DFT results

4H-silicon carbide, defect pair of an arsenic dopant on a silicon site and an oxygen dopant on a carbon site, most stable configuration of each charge state
functional: DD-r²SCAN
remark: the pair may not be bound; its two charges lie on unlike sites or axes; not checked against measurements
(3+/2+) thermodynamic transition level above the valence band edge: 0.11 eV
∂(ε(+3/+2) − E_VBM)/∂P: 9 meV/GPa
pressure dependence of the (+3/+2) level depth below EC, d(EC − ET)/dP: -6 meV/GPa

α-GeTe (space group R3m), Al on Ge's site
functional: G0W0 from r²SCAN + r²SCAN+rVV10 relaxation energies
remark: spin-orbit coupling matters here, and is left out; a charge may not be stable; not converged with the cell's size; not checked against measurements
(0/-) thermodynamic transition level above the valence band edge: 0.38 eV

monoclinic hafnium oxide, manganese in an interstitial position
functional: HSE06
remark: a lower state may be missing; less sure for a partly filled d or f shell; a charge may not be stable; the host's gap may be too narrow; this method missed its lab check
(+/0) thermodynamic transition level above the valence band edge: 4.96 eV
(+/0) thermodynamic transition level below the conduction band edge: 0.73 eV
(0/-) thermodynamic transition level above the valence band edge: 5.07 eV
(0/-) thermodynamic transition level below the conduction band edge: 0.62 eV

zinc-blende ZnTe, antimony dopant on a zinc site
functional: G0W0 from r²SCAN + r²SCAN+rVV10 relaxation energies
remark: spin-orbit coupling matters here, and is left out; not converged with the cell's size; not checked against measurements
(+/0) thermodynamic transition level above the valence band edge: 1.51 eV
(0/-) thermodynamic transition level above the valence band edge: 1.82 eV

baddeleyite (zirconia), calcium dopant on a zirconium site, total spin moment of 0 μB in the 0 charge state and 1 μB in the -1 charge state
functional: HSE06
remark: one charge is never the lowest (negative U)
(0/-) thermodynamic transition level above the valence band edge: 1.70 eV
(0/-) thermodynamic transition level below the conduction band edge: 3.59 eV

C (space group Fd-3m), vacancy of C, net spin 0 μB at charge +2 and 1 μB at charge +1
functional: r2SCAN
remark: one charge would lose its carrier to a band; this method missed its lab check
(2+/+) thermodynamic transition level above the valence band edge: -0.12 eV
(2+/+) thermodynamic transition level below the conduction band edge: 4.48 eV

Ni interstitial embedded within the layer of free-standing monolayer InSe
functional: HSE06
remark: such values missed their lab check
(+/0) thermodynamic transition level above the valence band edge: 1.29 eV
(+/0) thermodynamic transition level below the conduction band edge: 0.98 eV
CTL (+1/0) w.r.t. vacuum: -5.14 eV

low quartz (silica), defect pair of a phosphorus dopant on a silicon site and interstitial oxygen, most stable configuration of each charge state
functional: r2SCAN
remark: not checked against measurements
(+/0) thermodynamic transition level above the valence band edge: 1.75 eV
∂(ε(+1/0) − E_VBM)/∂P: 0 meV/GPa
pressure dependence of the (+1/0) level depth below EC, d(EC − ET)/dP: 93 meV/GPa